Compound & Space group & System & Method & Remark & Result \\
\hline
CuAu-ordered CuInS2 & P-4m2 & Zn substituting for In, 10% Zn & WC & - & computed HOMO-LUMO energy gap ΔE$_{HL}$ 0.000 eV \\
CuGaSi$_{2}$O$_{6}$ & R3 & neutral antisite gallium on the copper sublattice ($\mathrm{Ga_{Cu}}$), 40-atom supercell & HSE & - & computed HOMO-LUMO energy gap ΔE$_{HL}$ 1.394 eV \\
ordered In$_{0.5}$Ga$_{0.25}$Al$_{0.25}$As & R3m & tin dopant on an aluminum site ($\mathrm{Sn_{Al}}$), 1 out of 4 & DFT-LDA & - & computed HOMO-LUMO energy gap ΔE$_{HL}$ 0.000 eV \\
Cd2Zn2S3Te & P3m1 & Bi substituting for Te (next to 1 Cd and 3 Zn), 1 in 6 & r2SCAN+D4 & - & computed HOMO-LUMO energy gap ΔE$_{HL}$ 0.000 eV \\
Sn$_{2}$Si$_{2}$CGe$_{3}$ & Cmm2 & neutral vacant silicon site ($\mathrm{Va_{Si}}$) (next to 1 C), 32-atom supercell & HSE & - & computed HOMO-LUMO energy gap ΔE$_{HL}$ 0.000 eV \\
AgNO3 & R-3c & Hg substituting for Ag, 1 in 6 & HSE & - & computed HOMO-LUMO energy gap ΔE$_{HL}$ 1.000 eV; net magnetic moment of the simulation cell (spin only) 1 μB; maximum spin magnetic moment on a single atom 0.385 μB \\
Sb4Te3 & R-3m & Ta substituting for Sb (6-fold site), 1 in 16 & TM & - & computed HOMO-LUMO energy gap ΔE$_{HL}$ 0.000 eV \\
CdSnPAs & P1 & neutral vacant phosphorus site ($\mathrm{Va_{P}}$), 32-atom supercell & OFR2 & doubtful: the moment doesn't fit the electron count, so bands are partly filled on this k-mesh & computed HOMO-LUMO energy gap ΔE$_{HL}$ 0.000 eV \\
ordered Sn$_{0.4375}$Si$_{0.0625}$Ge$_{0.5}$ & P1 & antimony dopant on a germanium site ($\mathrm{Sb_{Ge}}$) (site 2 of 8), 1 out of 16 & GGA-PBEsol & - & computed HOMO-LUMO energy gap ΔE$_{HL}$ 0.000 eV \\
ordered Mg$_{0.25}$Cd$_{0.25}$Zn$_{0.5}$O & P2/m & silver dopant on a cadmium site ($\mathrm{Ag_{Cd}}$), 1 out of 4 & r²SCAN & - & computed HOMO-LUMO energy gap ΔE$_{HL}$ 0.000 eV \\
AgCu$_{2}$BiF$_{8}$ & I422 & chromium dopant on a copper site ($\mathrm{Cr_{Cu}}$), 1 out of 4 & HSE & - & computed HOMO-LUMO energy gap ΔE$_{HL}$ 1.831 eV; net magnetic moment of the simulation cell (spin only) 7 μB; maximum spin magnetic moment on a single atom 3.268 μB \\
In7AlPAs7 & Pmm2 & neutral In-on-As antisite (site 7 of 7), 32-atom cell & r2SCAN0 & - & computed HOMO-LUMO energy gap ΔE$_{HL}$ 0.000 eV \\
Se & P2$_{1}$2$_{1}$2$_{1}$ & neutral lithium interstitial defect ($\mathrm{Li_{i}}$), 32-atom supercell & GGA-PBEsol & - & computed HOMO-LUMO energy gap ΔE$_{HL}$ 0.127 eV \\
KVS2O8 & R-3 & F substituting for O (4-fold site), 1 in 32 & HSE & - & computed HOMO-LUMO energy gap ΔE$_{HL}$ 0.120 eV; net magnetic moment of the simulation cell (spin only) 9 μB; maximum spin magnetic moment on a single atom 1.938 μB \\
SC16 GaAs & Pa-3 & Zn substituting for Ga, 1 in 16 & HSE & - & computed HOMO-LUMO energy gap ΔE$_{HL}$ 0.000 eV \\
ordered Cd$_{0.25}$Hg$_{0.75}$S$_{0.25}$Te$_{0.75}$ & Amm2 & antimony dopant on a sulfur site ($\mathrm{Sb_{S}}$), 1 out of 4 & HSE & - & computed HOMO-LUMO energy gap ΔE$_{HL}$ 0.000 eV \\